{"formula": "am-SiO2 with a surface OH concentration of 4.1 per nm²", "case": "surface O atom (bonded to Si, and to Si of the adsorbate; accepting an H bond from O; 0.4 Å below the adsorbate-free surface's top heavy atom) beside the adsorbed product of the step O-SiPh(OMe)2* + H2O → O-SiPh(OH)(OMe)* + MeOH (earlier: SiPh(OMe)3 binds at O-H and loses OMe as MeOH), surface coverage 0.69 nm⁻²", "xc": "r²SCAN on r²SCAN+rVV10 geometries", "remark": "one small patch, and a learned potential made the glass; the surface is metastable, as it has a lower form; the product may have lower forms", "ground-state Bader charge of O [e]": -1.62, "q_Bader(O) with the core hole (hole charge included) [e]": -0.92}
{"formula": "decomposition of adsorbed W((CH3)3CN)2 to adsorbed W((CH3)3CN) and adsorbed (CH3)3CN on the (110) surface of tungsten", "xc": "harmonic transition-state theory on optB88-vdW//rev-vdW-DF2", "remark": "the same calculation in rev-vdW-DF2 missed its lab check on barriers; no saddle, and the path may rise further", "log₁₀ of the forward rate constant kf (s⁻¹) at 200 °C": 3.6, "log₁₀ of the forward rate constant kf (s⁻¹) at 300 °C": 5.2, "log₁₀ of the forward rate constant kf (s⁻¹) at 400 °C": 6.3}
{"formula": "adsorbed CF3C(O)CC(O)O on Cu(111)", "xc": "optB88-vdW//rev-vdW-DF2", "remark": "the same calculation in rev-vdW-DF2 missed its lab check", "ΔE_form (ref. H2O(g), CH4(g), HF(g), H2(g)) [eV]": 7.99}
{"formula": "amorphous Al2O3 with 7.2 OH per nm²", "case": "reaction O-H* + MoCl5 → O-MoCl4* + HCl at a full inhibitor layer of pyrrole (bound by pyrrole + OH* → C4H4N* + H2O; 2.7 per nm²), 1.11 nm² cell", "xc": "rev-vdW-DF2//r²SCAN+rVV10", "remark": "not checked against measurements; one patch of a glass that a learned potential made; the separated products may be too high; the slab has a lower form", "reaction energy from the separated reactants to the separated products [eV]": -0.43}
{"formula": "NH2/NH-terminated amorphous Si3N4 (4.3 NH2/nm², 4.3 NH/nm²)", "case": "reaction NH2* + PhSH → SPh* + NH3 (PhSH = benzenethiol), slab cell with a surface area of 1.16 nm²", "xc": "HSE06-D3(BJ)//r²SCAN+rVV10", "remark": "not checked against measurements; its edge-sharing tetrahedra may be unusually reactive; one patch of a glass that a learned potential made; the slab has a lower form", "reaction energy with the products still adsorbed, referenced to the separated reactants [eV]": -0.52, "reaction energy from the separated reactants to the separated products [eV]": -0.36, "desorption energy E_des of the gas-phase product [eV]": 0.16}
{"formula": "extra H atom at the dangling bond of a C atom bound to three Si atoms near the interface in model 3 of SiO2 on the (0001) and (000-1) faces of 4H-SiC", "case": "at a depth of 0.9 Å in 4H-SiC, measured from interface 2 between its C face (000-1) and SiO2", "xc": "DFT (r2SCAN)", "remark": "one site in one model; a lower structure may be missing; the same calculation in HSE06 missed its lab check", "binding energy Eb referenced to an isolated H atom, positive for a bound state, with the defect charge unchanged at 0 [eV]": 4.32, "E_bind relative to an isolated H atom (Fermi energy at the 4H-SiC VBM, positive for exothermic binding) [eV]": 4.32, "Eb vs. free H atom (EF = Ev + Eg/2 in 4H-SiC, > 0 if bound) [eV]": 4.32, "Eb vs. free H atom (EF = Ec of 4H-SiC, > 0 if bound) [eV]": 3.29}
{"formula": "a-InGaZnO4 (low density, 5.24 g/cc)", "case": "Zn atom (bonded to 4 O; 3.14 Å from the defect) at an O vacancy holding one H (charge -1; as H on metal; the missing O was bonded to 2 In and 2 Zn; nearest metals In at 1.7 Å, Zn at 1.8 Å, In at 2.1 Å, Zn at 2.3 Å and Ga at 3.4 Å)", "xc": "DFT (r2SCAN)", "remark": "not checked against measurements; a learned potential made the glass; it may ionize in a larger cell; metals trap two of the electrons, and in HSE06 such forms are almost never as stable as charge +1; without the cell's charged background, about 0.2 eV higher per unit of positive charge; with the core hole its sign may differ", "Zn 1s BE shift (initial state only) vs. mean Zn BE of the defect-free film [eV]": -0.27, "Zn 1s binding energy shift without final-state effects, relative to the same atom in the absence of the defect [eV]": -0.20}
{"formula": "Sc-doped wurtzite AlN with Sc on 8.33% of cation sites", "case": "0 GPa, Al44Sc4N48 quasirandom supercell, single configuration", "xc": "HSE06 on r²SCAN+rVV10 geometries", "remark": "this method missed its lab check", "computed band gap (counting any defect levels) [eV]": 5.48}